[GFN1-xTB (tight binding)] Ga5AlAs6 (Cm, monoclinic), -1.5% biaxial strain in the (001) plane: V/N = 23 Å³ per atom
[PBE+U] Na2MnSnO4 (Pmn21, orthorhombic): a = 6.925 Å, lattice parameter b = 6.435 Å, c-axis length = 5.658 Å